We ran r²SCAN+rVV10 on Ba6N2Te3 (No. 167) (300 K) and found that its frequency at 50% cumulative lattice thermal conductivity for 100 nm grains is 37 1/cm and its frequency at 90% cumulative lattice thermal conductivity for 100 nm grains is 241 1/cm.
When Zr5Pb3O (No. 193) is calculated with DFT (r2SCAN), the average vibrational frequency of the zirconium atoms is 152 1/cm, the average vibrational frequency of the lead atoms is 105 1/cm and the average vibrational frequency of the oxygen atoms is 243 1/cm.
When MoSiP3O11 (R-3c) (at 600 K) is calculated with r²SCAN+U, the lattice heat conductivity is 2.3 W/(m·K), the isotopically pure κ_ph is 2.3 W/(m·K), the phonon thermal conductivity for a grain size of 100 nm is 1.9 W/(m·K), the thermal diffusivity α (lattice only) is 0.84 mm²/s, the constant-volume volumetric heat capacity ρc_v is 2.68 MJ/(m³ K) and the specific-heat-weighted anharmonic phonon linewidth in percent of frequency is 3.4.
We ran HSE06+SOC on electrons in NaLaMgWO6 (No. 12) and found that its thermoelectric power at room temperature and a carrier density of 1e+18 cm⁻³ is -595 uV/K, its thermoelectric power at room temperature and a carrier density of 1e+19 cm⁻³ is -397 uV/K, its thermoelectric power at room temperature and a carrier density of 1e+20 cm⁻³ is -202 uV/K and its thermoelectric power at room temperature and a carrier density of 1e+21 cm⁻³ is -46 uV/K.